Computed values

| crystal | system | method | result |
|---|---|---|---|
| MeOH adsorbed on bare anatase TiO2(101) | 0.86 intact molecules per nm² | r2SCAN+rVV10 | E_def(surface) 0.20 eV; deformation energy of the adsorbate 0.02 eV; interaction energy between the deformed adsorbate and the deformed surface -1.40 eV; nonlocal dispersion contribution to the adsorption energy -0.20 eV; ΔZPE of adsorption 0.08 eV; largest harmonic wavenumber of the adsorbed species 3669 1/cm |
| Hf(OMe)4 adsorbed on bare TiN(100) | coverage 0.86 per nm², intact | r2SCAN+rVV10 | E_def(surface) 0.68 eV; deformation energy of the adsorbate 2.93 eV; interaction energy between the deformed adsorbate and the deformed surface -7.37 eV; nonlocal dispersion contribution to the adsorption energy -0.99 eV |